Simulation summary

compound & symmetry & system & functional & average volume per atom [Å3/atom] \\
\hline
Ge5SiN8 & Pm & at 20 GPa & GGA-PBE & 11.2 \\
Pt$_{10}$Zn$_{3}$Sn$_{3}$ & Amm2 & +2.4% biaxial strain parallel to (100) & SevenNet-0 (machine-learned potential) & 16.7 \\